We ran DFT (r2SCAN) on Br impurity at the Sigma 3 (112) symmetric tilt boundary about [1-10] in bcc Mo (substitutional at the most open Mo site, one solute per 0.73 nm²) (remark: this method missed its lab check) and found that its dopant or impurity segregation energy, bulk Mo substitutional site as zero (negative if trapped) is -0.31 eV.